Computed values

Within RPBE, diffusion of the pair of substitutional Ti and a vacancy on Ni sites along the Σ3 (111)[1-10] symmetric tilt grain boundary in CsCl-type NiAl (remark: not checked against measurements; the defect's lowest form includes an antisite, and might come apart) is found to have an E_seg relative to the same defect in bulk NiAl (negative = bound) of -1.06 eV.